| Compound | System | Functional | Remark | Result |
|---|---|---|---|---|
| amorphous Ga-Zn mixed oxide with a molar Ga-to-Zn ratio of 5:1 | O atom (bonded to 2 Ga and 1 Zn at 1.82 to 1.92 Å), pristine, quenched model 4 | HSE06 on r2SCAN geometries | such values missed their lab check; a learned potential made the glass | ¹⁷O C_Q 4.16 MHz |
| amorphous In-Ga-Zn-O (In:Ga:Zn = 2:3:1) | O atom (neighbours Ga at 1.83 Å (which has 4 O), In at 2.11 Å (5 O), In at 2.13 Å (4 O); 2.59 Å from the defect) at an O vacancy holding one H (charge +1; as H on metal; the missing O was bonded to 3 In; nearest metals In at 2.0 Å, In at 2.1 Å, In at 2.4 Å, Ga at 3.1 Å and Zn at 3.3 Å) | HSE06 on r2SCAN geometries | such values missed their lab check; a learned potential made the glass | ¹⁷O C_Q 5.48 MHz; EFG asymmetry parameter η 0.56 |
| amorphous In-Ga-Zn-O (In:Ga:Zn = 2:1:3) | O atom (bonded to 3 In and 1 Zn; 3.49 Å from the defect) at an O vacancy holding two H (charge +2; as one H on metal and a hydroxyl; the missing O was bonded to 4 In; nearest metals In at 2.2 Å, In at 2.2 Å, In at 2.5 Å, Zn at 3.0 Å and In at 3.1 Å) | LAK on r2SCAN geometries | such values missed their lab check; a learned potential made the glass; includes a lasting rearrangement of the glass | ¹⁷O C_Q 2.35 MHz |
| amorphous In-Zn mixed oxide with a molar In-to-Zn ratio of 2:1 | O atom (bonded to 2 In and 1 Zn; 2.39 Å from the defect) at an O vacancy (charge 0; the missing O was bonded to 3 In and 1 Zn; nearest metals Zn at 1.8 Å, In at 1.8 Å, In at 2.5 Å, In at 2.7 Å and Zn at 3.8 Å) | LAK on r2SCAN geometries | such values missed their lab check; a learned potential made the glass | ¹⁷O C_Q 3.92 MHz |
| amorphous In-Ga mixed oxide with a molar In-to-Ga ratio of 1:2 | O atom (bonded to 1 In and 2 Ga; 3.37 Å from the defect) at interstitial H (charge -1; as a hydroxyl; nearest metals Ga at 2.5 Å, In at 2.6 Å, Ga at 2.8 Å, In at 2.9 Å and Ga at 2.9 Å) | DFT (r2SCAN) | such values missed their lab check; a learned potential made the glass; metals trap two of the electrons, and in HSE06 such forms are almost never as stable as charge +1; includes a lasting rearrangement of the glass | ¹⁷O C_Q 5.73 MHz; EFG asymmetry parameter η 0.43 |
| amorphous In2O3 | O atom (bonded to 4 In at 2.13 to 2.20 Å), defect-free, quenched sample 7 | DFT (r2SCAN) | such values missed their lab check; a learned potential made the glass | ¹⁷O C_Q -1.14 MHz; EFG asymmetry parameter η 0.35 |
| amorphous In-Ga mixed oxide with a molar In-to-Ga ratio of 1:5 | O atom (bonded to 1 In and 2 Ga; 3.52 Å from the defect) at interstitial H (charge -1; as H on metal; nearest metals Ga at 1.5 Å, Ga at 2.6 Å, Ga at 2.7 Å, In at 2.8 Å and Ga at 3.1 Å) | HSE06 on r2SCAN geometries | such values missed their lab check; a learned potential made the glass; usually not the lowest form at this charge; includes a lasting rearrangement of the glass | ¹⁷O C_Q 3.84 MHz |
| amorphous In-Ga-Zn-O (In:Ga:Zn = 1:1:2) | O atom (bonded to 1 In, 1 Ga and 2 Zn; 3.01 Å from the defect) at interstitial H (charge -1; as a hydroxyl; nearest metals Zn at 2.4 Å, Zn at 2.5 Å, Zn at 2.6 Å, Zn at 2.7 Å and In at 2.8 Å) | DFT (r2SCAN) | such values missed their lab check; a learned potential made the glass; it may ionize in a larger cell; metals trap two of the electrons, and in HSE06 such forms are almost never as stable as charge +1; the sign means little, as η is near 1 | ¹⁷O C_Q -2.12 MHz; EFG asymmetry parameter η 0.92 |